First-principles data

PET-OMat-S (machine-learned potential) gives AgRh2Sc3 (P4/mmm, #123) an elastic tensor component C44 of 49.05 GPa, a VRH Poisson's ratio of 0.307, an aggregate compressional wave velocity V_P of 4.981 km/s, a polycrystalline transverse sound velocity of 2.627 km/s and a Debye temperature Θ_D from the average sound velocity of 333.5 K. PBEsol predicts that a neutral Np monovacancy in CuNpPO (P4/nmm, #129) (32-atom cell) has an average displacement of first-nearest-neighbor atoms away from the defect site of 0.135 Å and a maximum change in position of a host atom of 0.135 Å. SCAN gives Nb3B2 (P4/mbm) an electronic DOS in a window of about ±0.4 eV centered on the Fermi energy of 0.293 states/eV per atom. LDA predicts that a neutral Mo-on-W antisite defect in MoWGeSi3 (P4mm, #99) (24-atom cell) has an electronic DOS in a window of about ±0.4 eV centered on the Fermi energy of 0.157 states/eV per atom. LDA gives a neutral Mg monovacancy (next to 4 Ga and 8 Mg) in SnGaMg6 (P4/mmm, #123) (32-atom cell, from the pure elements) an energy of formation of 0.6 eV. r2SCAN predicts that a neutral Mg-on-Cd antisite defect in ordered Mg0.5Cd0.5Te (C2/m, #12) (48-atom cell) has an average displacement of first-nearest-neighbor atoms away from the defect site of -0.038 Å and a maximum change in position of a host atom of 0.057 Å. PET-OMat-S (machine-learned potential) predicts that Pt3PdCr (Cm, #8) has a K_0 of 153 GPa. HSE06 predicts that As at the Te position in GaInCu2Se2Te2 (C2, #5) (25% As) has a calculated widest DOS gap near the Fermi level E_F of 0.594 eV and a calculated HOMO-LUMO gap of 0.000 eV. rev-vdW-DF2 predicts that a neutral Al monovacancy (site 1 of 9) in Al3NiPt (P3m1, #156) (45-atom cell) has an electronic DOS in a window of about ±0.4 eV centered on the Fermi energy of 0.281 states/eV per atom. r2SCAN predicts that N at the C position (next to 6 Ti) in Ga2TaTi3C2 (P3m1, #156) (1 in 8) has a substitution energy E_sub of -2.0 eV. r2SCAN gives the (101) Al8Si surface (I4/mmm, #139) (10.8 Å film) a WF of 4.3 eV. HISS gives Ba5AgZn4 (P4/mmm) an electronic DOS in a window of about ±0.2 eV centered on the Fermi energy of 0.752 states/eV per atom. HSE06 predicts that GaAgMgCaSe4 (I-4, #82) has a ρ of 4.153 g cm⁻³, a mean distance to the closest neighbouring atom of 2.531 Å, a lattice parameter along the a axis of 6.227 Å, a length of lattice vector c of 11.50 Å, a mean Mg–neighbor distance (4 nearest neighbors) of 2.568 Å and a mean Ca–neighbor distance (4 nearest neighbors) of 2.825 Å. PBEsol gives the (11-20) AlTiN2 surface (R-3m, #166) (7.2 Å film) a WF of 3.8 eV. SOGGA gives a (10-10) film of MgY3N (about 8 Å thick ({211} on the underlying cubic axes), with La for the outermost Y) an electronic DOS in a window of about ±0.2 eV centered on the Fermi energy of 0.967 states/eV per atom. PBEsol gives a neutral Y-on-Pt antisite (next to 4 Mg and 8 Pt) in MgYPt6 (P4/mmm) (32-atom cell) an electronic DOS in a window of about ±0.4 eV centered on the Fermi energy of 0.606 states/eV per atom. r2SCAN gives Re at the Si position in Mg2SiO4 (dimagnesium silicate) (Cmc21, #36) (1 in 6) a lattice parameter along the a axis of 2.809 Å, a lattice constant b of 9.451 Å, a length of lattice vector c of 9.472 Å, an average distance from the impurity site to the 6 nearest atoms of 2.016 Å and a ΔV_atom/V_atom of 3.596 %. r²SCAN+D4 predicts that a neutral O monovacancy (next to 1 Na and 3 Zn) in Zn3NaKO4 (Cm, #8) (27-atom cell, from the pure elements) has an energy of formation of 4.2 eV. MACE-MPA-0 (machine-learned potential) predicts that FeCrW2Mn12 (Imm2, #44) has an atomic volume of 12 A^3/atom. HSE06 gives a neutral Si monovacancy (site 1 of 2) in a sheet of SiAs2 (silicon diarsenide) (48-atom cell) a calculated widest DOS gap near the Fermi level E_F of 0.735 eV and a calculated HOMO-LUMO gap of 0.672 eV. PBEsol predicts that a neutral Pd monovacancy (site 3 of 5) in Ag5Pd7 (Pmm2, #25) (36-atom cell) has an electronic DOS in a window of about ±0.4 eV centered on the Fermi energy of 0.863 states/eV per atom. MGGAC predicts that a neutral N monovacancy (site 1 of 6) in Al2InB3N6 (Cm, #8) (36-atom cell) has a net spin magnetic moment per cell of 1 Bohr magnetons and a largest atomic spin magnetic moment of 0.175 Bohr magnetons. r2SCAN gives a film with its surfaces parallel to the (0001) planes of NiCo2Ta (about 12 Å thick (on the ordered crystal's own axes), with Cu for the outermost Co) an electronic DOS in a window of about ±0.2 eV centered on the Fermi energy of 0.657 states/eV per atom. PBEsol gives the neutral C self-interstitial in NbHf4TiC6 (P3m1, #156) (48-atom cell) an electronic DOS in a window of about ±0.4 eV centered on the Fermi energy of 0.218 states/eV per atom. MACE-MPA-0 (machine-learned potential) gives LaAg8Zn4 (I4/mmm) a formation enthalpy of -0.2 eV per atom. r2SCAN gives AlFe3Si2 (P4/mmm, #123) a formation enthalpy of -0.3 eV per atom. LDA gives the (100) Zn2Rh2Mg surface (P4/mbm, #127) (10.3 Å film) (remark: doubtful: it includes the strain energy of another functional's geometry) a surface energy σ of 1.9 J m⁻². PBEsol predicts that Ba at the Hf position (12-fold site) in Hf5Te4 (I4/m, #87) (1 in 15) has a substitution energy E_sub of 2.8 eV. PBEsol predicts that Zr at the Ca position in Sn2Ir2Ca (Cmme, #67) (1 in 6) has an electronic DOS in a window of about ±0.4 eV centered on the Fermi energy of 0.427 states/eV per atom. r2SCAN gives Bi at the Si position (site 1 of 3) in HP2-silicon(IV) sulfide (1 in 12) a lattice parameter along the a axis of 7.513 Å, a lattice constant b of 7.545 Å, a length of lattice vector c of 15.30 Å, an average distance from the impurity site to the 4 nearest atoms of 2.613 Å and a ΔV_atom/V_atom of 3.896 %. r²SCAN+rVV10 predicts that Sb at the Mn position in In2MnGeO6 (R3, #146) (1 in 4) has a substitution energy E_sub of 4.3 eV. PBEsol gives Ge at the Sb position (7-fold site) in BaSbH (P1, #1) (1 in 12) (remark: doubtful) a net spin magnetic moment per cell of 0.477 Bohr magnetons and a largest atomic spin magnetic moment of 0.129 Bohr magnetons.